Computed values

initially clean Ge(100)-p(2×2) (asymmetric dimers) with 3.1 HCl/nm² added, recoil ejection of GeCl from the surface, 6.964 eV of recoil energy imparted along the outward normal to the entire GeCl moiety, attached via 3 Ge–Ge bonds with its Ge lying 2.03 Å beneath the topmost atom, 1.28 nm² simulation cell, 0 K, single run
functional: r²SCAN molecular dynamics
peak restoring force on the GeCl group: 3.49 eV/Å
GeCl displacement along the outward normal at peak force: 0.970 angstrom
ejection angle from the surface normal as the GeCl clears the surface: 34 degrees
E_∥ of GeCl as it clears the surface: 0.28 eV
ro-vibrational KE of GeCl upon detachment from the surface: 0.10 eV
kinetic energy in the slab upon escape of the GeCl species: 0.47 eV